rutile TiO₂ (space group P4₂/mnm, no. 136), substitutional Y on the Ti site (YTi), charge 0, spin 1/2, about C1 symmetry, nucleus: Ti with 6 O at 1.83 to 2.11 Å, 2.11 Å from the atom with the most spin by HSE06 -> isotropic ⁴⁷Ti hyperfine coupling a 3.07 MHz, axial ⁴⁷Ti hyperfine coupling b (A∥ = a + 2b) -0.20 MHz, net spin on the atom (in its Voronoi cell) -0.019 electrons, net s spin on the atom (in its PAW sphere) -0.001 electrons, net p spin on the atom (in its PAW sphere) -0.003 electrons, net d spin on the atom (in its PAW sphere) -0.017 electrons
MgO, substitutional Ti on the Mg site (TiMg), charge +1, spin 1/2, about D4h symmetry, nucleus: Ti with 6 O at 2.01 to 2.09 Å, part of the defect and with the most spin by PBEsol on HSE06 geometries (remark: transition-metal guests' couplings missed their lab check; much of the isotropic part may be the PAW potential's error; the orbital term is left out, and may be large) -> isotropic ⁴⁷Ti hyperfine coupling a 34.9 MHz